Simulation summary

crystal; space group; system; method; result
ordered CuIn0.5Al0.5O2; C2/m, #12; -0.5% biaxial strain parallel to (001); RPBE; "energy relative to the unstrained cell 0.495 meV/atom; mean in-plane stress, positive in tension -1.277 GPa"
AlPtMo6; Pm-3, #200; -3% [110] uniaxial strain; PET-OMat-S (machine-learned potential); "energy relative to the unstrained cell 9.587 meV/atom; uniaxial stress, positive in tension -6.668 GPa"
VZrS2Se2; Pm, #6; -1% [001] uniaxial strain; PBE+D3(BJ); "density of states within about 0.2 eV of the Fermi level 0.488 states/eV per atom; spin polarisation near the Fermi level 72.04 %; largest spin moment on one atom 1.066 μB; energy relative to the unstrained cell 0.800 meV/atom; uniaxial stress, positive in tension -1.141 GPa"
MgIn2SnO6; P-6m2; -; MACE-MPA-0 (machine-learned potential); "elastic constant C44 54.53 GPa; Poisson's ratio (Hill average) 0.401"